{"formula": "amorphous SiO2 with 4.1 OH per nm²", "case": "band of the wag of CH2 bonded to two C (one mode per cell) at the reacting site after the step O-H* + Si(nPr)(OMe)3 → O-Si(nPr)(OMe)2* + MeOH, 1.5 nm² cell", "xc": "DFT-PBEsol", "remark": "such values missed their lab check in r2SCAN+rVV10; one small patch, and a learned potential made the glass; the product may have lower forms", "harmonic wavenumber [cm-1]": 1309}
{"formula": "bixbyite scandium oxide", "case": "oxygen-site nitrogen next to a hydrogen interstitial (N(O)–H(i)), charge 0, C1 symmetry, local vibrational mode: the 2nd highest of 2, a bend or wag of H across its bond to N", "xc": "DFT-r2SCAN", "harmonic wavenumber [cm-1]": 933}
{"formula": "β-Si3N4(0001) covered with NH2 (6.0 nm⁻²) and NH (6.0 nm⁻²)", "case": "band of the antisymmetric N-H stretch of NH2 bonded to Si (one mode per cell) at the reacting site before the step N-MoF5* + NH3 → N-MoF4(NH2)* + HF (earlier: MoF6 binds at N-H and loses F as HF; one surface proton had also moved), computational cell 1.5 nm² in area", "xc": "r2SCAN+rVV10", "remark": "such values missed their lab check in r2SCAN+rVV10", "harmonic wavenumber [cm-1]": 3591, "anharmonic wavenumber (Morse estimate) [cm-1]": 3433, "harmonic wavenumber with D in place of H [cm-1]": 2646}
{"formula": "otherwise clean Si(001)-2×1", "case": "band of the symmetric Si-H stretch of SiH2 bonded to Ge and Si (one mode per cell) at the reacting site before the step SiH2* → SiH* + H* (bridging neighbouring atoms of two dimers in one row (Si and Ge)), 2.4 nm² cell", "xc": "DFT-PBEsol", "harmonic wavenumber [cm-1]": 2079}
{"formula": "Ge(100)-(2×1) with 0.5 ML OH and 0.5 ML H (one of each on every dimer, OH all on one side of the row)", "case": "gain peak (mostly the antisymmetric C-H stretch of CH3 bonded to N; the 3rd highest in wavenumber of 3 such) in the infrared difference spectrum (after less before, reacting groups only, field normal to the surface, 20 cm-1 line width) of the step O-H* + Hf(NMe2)4 → O-Hf(NMe2)3* + HNMe2, computational cell 1.3 nm² in area", "xc": "r2SCAN+rVV10", "remark": "the product may have lower forms", "harmonic wavenumber [cm-1]": 2971}
{"formula": "4H-silicon carbide", "sg": "P6_3mc", "case": "silicon-site magnesium next to the carbon self-interstitial (Mg(Si)–C(i)), 4H polytype, charge 0, C1 symmetry, local vibrational mode: the 2nd highest of 2, an asymmetric Si-C-Si stretch, in a phonon gap", "xc": "DFT-r2SCAN", "remark": "its lab check passed, but had no case like this; the structure may be metastable in r2SCAN", "harmonic wavenumber [cm-1]": 701, "harmonic wavenumber (¹³C in place of ¹²C at the defect's C) [cm-1]": 687}
{"formula": "hydroxylated α-Al2O3(0001) (15.3 bridging OH/nm²)", "case": "band of the Mo-O stretch of O bonded to Al and Mo (one mode per cell) at the reacting site after the step O-H* + MoF6 → O-MoF5* + HF, computational cell 1.4 nm² in area", "xc": "r2SCAN+rVV10", "remark": "such values missed their lab check in r2SCAN+rVV10; the product may have lower forms", "harmonic wavenumber [cm-1]": 873, "harmonic wavenumber with D in place of H [cm-1]": 874}
{"formula": "hydroxylated monoclinic HfO2(-111), with 2.3 terminal OH and 2.3 bridging OH per nm²", "case": "band of the O-H stretch of hydrogen-bonded OH bonded to two Hf (2 modes per cell) at the reacting site before the step O-H* + HfBr4 → O-HfBr3* + HBr, 1.3 nm² cell", "xc": "r2SCAN+rVV10", "remark": "such values missed their lab check in r2SCAN+rVV10", "harmonic wavenumber (intensity-weighted mean) [cm-1]": 3110, "harmonic wavenumber with D in place of H [cm-1]": 2269}
{"formula": "gallium nitride", "case": "gallium-site boron next to gallium-site zinc (B(Ga)–Zn(Ga)), charge -1, C1 symmetry, local vibrational mode: the 2nd highest of 8", "xc": "HSE06 at r2SCAN's lattice", "remark": "may lie within the host's longitudinal optical band", "harmonic wavenumber [cm-1]": 774}
{"formula": "HfZrO4", "sg": "Pc", "case": "Sc on Hf's site next to interstitial H, polar orthorhombic phase, Hf and Zr in alternate (001) planes, charge +1, C1 symmetry, local vibrational mode: the highest of 3, mainly a stretch of O-H", "xc": "HSE06 at r2SCAN's lattice", "harmonic wavenumber [cm-1]": 3590}
{"formula": "gaseous IrI2", "case": "name: iridium diiodide", "xc": "ωB97X-D3(BJ)", "harmonic wavenumber (mode 1 of 4 in ascending order) [cm-1]": 31, "harmonic wavenumber (mode 2 of 4 in ascending order) [cm-1]": 32, "harmonic wavenumber (mode 3 of 4 in ascending order) [cm-1]": 191, "harmonic wavenumber (mode 4 of 4 in ascending order) [cm-1]": 261}
{"formula": "hydroxyl-terminated hexagonal La2O3(0001) with a surface OH density of 10.0 nm⁻²", "case": "band of the bend of OH bonded to three La (the 2nd highest in wavenumber of 6 such; one mode per cell), computational cell 1.2 nm² in area", "xc": "r2SCAN+rVV10", "remark": "such values missed their lab check in r2SCAN+rVV10; one of several forms of this termination", "harmonic wavenumber [cm-1]": 899, "harmonic wavenumber with D in place of H [cm-1]": 644}
{"formula": "gaseous PdH2", "case": "name: palladium dihydride", "xc": "ωB97X-D3(BJ)", "remark": "a species has a lower, rearranged form", "harmonic wavenumber (mode 1 of 3 in ascending order) [cm-1]": 727, "harmonic wavenumber (mode 2 of 3 in ascending order) [cm-1]": 1753, "harmonic wavenumber (mode 3 of 3 in ascending order) [cm-1]": 1883}
{"formula": "bare Co(0001)", "case": "band of the umbrella of CH3 bonded to C (one mode per cell) at the reacting site after the step EtSH → SEt* + H* (EtSH dissociates at a bond to H), 0.8 nm² cell", "xc": "rev-vdW-DF2", "remark": "such values missed their lab check in r2SCAN+rVV10; the product may have lower forms", "harmonic wavenumber [cm-1]": 1353}
{"formula": "IGZO", "sg": "P2/m", "case": "zinc-site lithium next to oxygen-site nitrogen (Li(Zn)–N(O)), Ga and Zn ordered in rows, charge +3, C1 symmetry, local vibrational mode: the highest of 3 found about its light atoms", "xc": "RPBE at r2SCAN's lattice", "remark": "its lab check passed, but had no case like this; further local modes may be missing", "harmonic wavenumber [cm-1]": 1099}
{"formula": "gaseous ZrF3", "case": "name: zirconium trifluoride", "xc": "ωB97X-D3(BJ)", "harmonic wavenumber (mode 1 of 6 in ascending order) [cm-1]": 54, "harmonic wavenumber (mode 2 of 6 in ascending order) [cm-1]": 155, "harmonic wavenumber (mode 3 of 6 in ascending order) [cm-1]": 158, "harmonic wavenumber (mode 4 of 6 in ascending order) [cm-1]": 633, "harmonic wavenumber (mode 5 of 6 in ascending order) [cm-1]": 666, "harmonic wavenumber (mode 6 of 6 in ascending order) [cm-1]": 667}